According to revPBE+D3(BJ), Ag4Li4O3S in No. 44 has a direction-averaged hole mass mh (harmonic mean) of 1.533 mₑ.
According to r2SCAN+rVV10, Hf2O8SnZr in No. 47 has a direction-averaged hole mass mh (harmonic mean) of 1.787 mₑ.
According to PBE+D3(BJ), an atomically thin sheet of In2SSe in No. 156 (3-layer slab) has a direction-averaged hole mass mh (harmonic mean) of 1.988 mₑ.
According to PBEsol, InN3ScY in No. 47 has a direction-averaged hole mass mh (harmonic mean) of 0.445 mₑ, a shear modulus (VRH average) of 114.1 GPa, a VRH-averaged elastic modulus E of 283.5 GPa, a frequency of the highest optical mode at Γ in the computed cell of 605.0 cm-1, an energy relative to the composition-weighted average of Sc2InN3 and Y2InN3 in their Pmmm forms of 19.93 meV atom⁻¹ and a νH of 0.242.
According to r2SCAN+D3(BJ), InAlO3 in R32 (remark: doubtful) has a direction-averaged hole mass mh (harmonic mean) of 1.722 mₑ.
At the r2SCAN level, an atomically thin sheet of BrCdCl5Ge (remark: doubtful) shows a direction-averaged hole mass mh (harmonic mean) of 2.989 mₑ.
According to PBEsol, Cu3SSe3V in No. 160 has a direction-averaged hole mass mh (harmonic mean) of 0.601 mₑ.
At the PBEsol level, LiNaNbO6Ta in No. 146 shows a direction-averaged hole mass mh (harmonic mean) of 2.241 mₑ and an energy relative to the composition-weighted average of Li2TaNbO6 and Na2TaNbO6 in their R3 forms of 17.62 meV atom⁻¹.